According to harmonic transition-state theory on RPBE//rev-vdW-DF2, the reaction SiN* → N* + Si* on Rh(111) has a log10 of the forward rate constant in s⁻¹ (200 °C) of 9.4, a log10 of the forward rate constant in s⁻¹ (300 °C) of 10.0, a log10 of the forward rate constant in s⁻¹ (400 °C) of 10.4 and a log10 of the backward rate constant in s⁻¹ (300 °C, per site at unit coverages) of 6.3.
At the harmonic transition-state theory on rev-vdW-DF2 level, hydrogenation of the surface acac ligand to Hacac* by N2H4*, leaving NH2NH*, on Cu(111) (Hacac: acetylacetone (enol), acac: acetylacetonate) (remark: this method missed its lab check on barriers; a lower minimum lies just before the saddle) shows a log10 of the forward rate constant in s⁻¹ (200 °C, per site at unit coverages) of 8.6, a log10 of the forward rate constant in s⁻¹ (300 °C, per site at unit coverages) of 9.1 and a log10 of the forward rate constant in s⁻¹ (400 °C, per site at unit coverages) of 9.5.
At the harmonic transition-state theory on rev-vdW-DF2 level, the TaN(10-11) surface reaction Ta(CH3)(NH2)Cl2* → Ta(CH3)(NH)Cl2* + H* (ε phase, N-terminated slab) (remark: this method missed its lab check on barriers) shows a log10 of the forward rate constant in s⁻¹ (200 °C) of 3.8, a log10 of the forward rate constant in s⁻¹ (300 °C) of 5.4, a log10 of the forward rate constant in s⁻¹ (400 °C) of 6.5 and a log10 of the backward rate constant in s⁻¹ (300 °C, per site at unit coverages) of -6.5.
At the harmonic transition-state theory on RPBE//rev-vdW-DF2 level, the bond scission of adsorbed NH2NH that gives NH2N* and H* on molybdenum (321) shows a log10 of the forward rate constant in s⁻¹ (200 °C) of 4.6, a log10 of the forward rate constant in s⁻¹ (300 °C) of 6.2, a log10 of the forward rate constant in s⁻¹ (400 °C) of 7.3 and a log10 of the backward rate constant in s⁻¹ (300 °C, per site at unit coverages) of -0.5.
At the harmonic transition-state theory on rev-vdW-DF2 level, the reaction Ru(C2H5)Cp(CO)2* → Ru(C2H4)Cp(CO)2* + H* on Ru(0001) precovered with 10.1 H per nm² (periodic surface cell of 1.59 square nanometres) (remark: this method missed its lab check on clean surfaces' barriers; the search may have missed a lower arrangement of the layer; may be too fast, as any rise to the separated fragments isn't counted) shows a log10 of the forward rate constant in s⁻¹ (200 °C) of 5.3, a log10 of the forward rate constant in s⁻¹ (300 °C) of 6.5, a log10 of the forward rate constant in s⁻¹ (400 °C) of 7.3 and a log10 of the reaction probability per collision from the gas (300 °C, if the layer doesn't block it) of 0.0.
At the harmonic transition-state theory on RPBE//rev-vdW-DF2 level, the reaction IrO* → Ir* + O* on Ir(111) precovered with 7.8 O per nm² (periodic surface cell of 1.03 square nanometres) (remark: may be too fast, as any rise to the separated fragments isn't counted) shows a log10 of the forward rate constant in s⁻¹ (200 °C) of -16.6, a log10 of the forward rate constant in s⁻¹ (300 °C) of -11.6 and a log10 of the forward rate constant in s⁻¹ (400 °C) of -8.0.
According to harmonic transition-state theory on rev-vdW-DF2, the dissociation step Mo(NH)F2(ad) → MoF2(ad) + NH(ad) on β-Mo2N(001) with mixed Mo/N termination (remark: this method missed its lab check on barriers) has a log10 of the forward rate constant in s⁻¹ (200 °C) of 0.6, a log10 of the forward rate constant in s⁻¹ (300 °C) of 2.9, a log10 of the forward rate constant in s⁻¹ (400 °C) of 4.5 and a log10 of the backward rate constant in s⁻¹ (300 °C, per site at unit coverages) of 4.2.
According to harmonic transition-state theory on optB88-vdW//rev-vdW-DF2, the reaction Al(CH3CH(CH3)O)(N(CH3)2)2* → Al(CH3CH(CH3)O)(N(CH3)2)* + N(CH3)2* on Al-terminated γ-TiAl(110) (remark: the same calculation in rev-vdW-DF2 missed its lab check on barriers) has a log10 of the forward rate constant in s⁻¹ (200 °C) of 7.3, a log10 of the forward rate constant in s⁻¹ (300 °C) of 8.5, a log10 of the forward rate constant in s⁻¹ (400 °C) of 9.3, a log10 of the backward rate constant in s⁻¹ (300 °C, per site at unit coverages) of 8.6 and a log10 of the reaction probability per collision from the gas (300 °C) of 0.0.
According to harmonic transition-state theory on r2SCAN+rVV10//rev-vdW-DF2, the reaction CO* → C* + O* on Al-terminated θ-CuAl2(001) (remark: the same calculation in rev-vdW-DF2 missed its lab check on barriers) has a log10 of the forward rate constant in s⁻¹ (200 °C) of 11.7, a log10 of the forward rate constant in s⁻¹ (300 °C) of 12.0, a log10 of the forward rate constant in s⁻¹ (400 °C) of 12.2, a log10 of the backward rate constant in s⁻¹ (300 °C, per site at unit coverages) of -8.1 and a log10 of the reaction probability per collision from the gas (300 °C) of 0.0.
At the harmonic transition-state theory on optB88-vdW//rev-vdW-DF2 level, the reaction CHCHCHCHCCHC* + O* → CCHCHCHCCHC* + OH* on Ni(111) (remark: the same calculation in rev-vdW-DF2 missed its lab check on barriers) shows a log10 of the forward rate constant in s⁻¹ (200 °C, per site at unit coverages) of 1.4, a log10 of the forward rate constant in s⁻¹ (300 °C, per site at unit coverages) of 3.5, a log10 of the forward rate constant in s⁻¹ (400 °C, per site at unit coverages) of 5.0 and a log10 of the backward rate constant in s⁻¹ (300 °C, per site at unit coverages) of 4.0.
According to harmonic transition-state theory on rev-vdW-DF2, the reaction Ti(cyclo[CCHCHCHCH])(N(CH3)2)3* → Ti(N(CH3)2)3* + cyclo[CCHCHCHCH]* on Al-terminated Al3Ti(110) (remark: this method missed its lab check on barriers; the barrier may be too low, as DFT didn't follow the whole path) has a log10 of the forward rate constant in s⁻¹ (200 °C) of 6.4, a log10 of the forward rate constant in s⁻¹ (300 °C) of 7.4, a log10 of the forward rate constant in s⁻¹ (400 °C) of 8.1 and a log10 of the backward rate constant in s⁻¹ (300 °C, per site at unit coverages) of 3.2.
According to harmonic transition-state theory on optB88-vdW//rev-vdW-DF2, decomposition of surface-bound SiCl to Cl* and Si* on Si-terminated NbSi2 (10-12) (remark: the same calculation in rev-vdW-DF2 missed its lab check on barriers) has a log10 of the forward rate constant in s⁻¹ (200 °C) of 5.1, a log10 of the forward rate constant in s⁻¹ (300 °C) of 6.4, a log10 of the forward rate constant in s⁻¹ (400 °C) of 7.3 and a log10 of the backward rate constant in s⁻¹ (300 °C, per site at unit coverages) of 5.4.
According to harmonic transition-state theory on r2SCAN+rVV10//rev-vdW-DF2, SiH3N(C(CH3)(NCH(CH3)2))(CH(CH3)2)* → iPr-amd* + SiH3* on the Si-terminated NiSi2(111) surface (iPr-amd: N,N'-diisopropylacetamidinate) (remark: the same calculation in rev-vdW-DF2 missed its lab check on barriers) has a log10 of the forward rate constant in s⁻¹ (200 °C) of 8.3, a log10 of the forward rate constant in s⁻¹ (300 °C) of 8.8, a log10 of the forward rate constant in s⁻¹ (400 °C) of 9.1, a log10 of the backward rate constant in s⁻¹ (300 °C, per site at unit coverages) of -2.6 and a log10 of the reaction probability per collision from the gas (300 °C) of -3.9.
According to harmonic transition-state theory on RPBE//rev-vdW-DF2, the reaction CH3CH(C)NC(CH3)O* → CH3C(O)N* + CH3CHC* on Co(0001) has a log10 of the forward rate constant in s⁻¹ (200 °C) of 2.2, a log10 of the forward rate constant in s⁻¹ (300 °C) of 4.1, a log10 of the forward rate constant in s⁻¹ (400 °C) of 5.5 and a log10 of the backward rate constant in s⁻¹ (300 °C, per site at unit coverages) of -0.3.
According to harmonic transition-state theory on r2SCAN+rVV10//rev-vdW-DF2, the reaction Ti(N(CH3)2)2(NH2)* → Ti(N(CH3)2)(NH2)* + N(CH3)2* on N/Ti-terminated TiN(100) (remark: the same calculation in rev-vdW-DF2 missed its lab check on barriers) has a log10 of the forward rate constant in s⁻¹ (200 °C) of -2.7, a log10 of the forward rate constant in s⁻¹ (300 °C) of -0.1, a log10 of the forward rate constant in s⁻¹ (400 °C) of 1.8 and a log10 of the backward rate constant in s⁻¹ (300 °C, per site at unit coverages) of 5.7.
According to harmonic transition-state theory on rev-vdW-DF2, the dissociation of adsorbed Al(C2H5)2Br into adsorbed Al(C2H5)2 and Br on the Al/Sc-terminated Al3Sc(111) surface (remark: this method missed its lab check on barriers; an earlier saddle may be higher; no saddle was found on the path) has a log10 of the forward rate constant in s⁻¹ (200 °C) of 13.0, a log10 of the forward rate constant in s⁻¹ (300 °C) of 13.1, a log10 of the forward rate constant in s⁻¹ (400 °C) of 13.1, a log10 of the backward rate constant in s⁻¹ (300 °C, per site at unit coverages) of 11.8 and a log10 of the reaction probability per collision from the gas (300 °C) of 0.0.